PBEsol run on LiMgHBr2 (space group P2/m) finished: volume = 19.8 Å³ per atom
SevenNet-0 (machine-learned potential) run on BaY2FeO5 (space group Immm) finished: volume = 14.5 Å³ per atom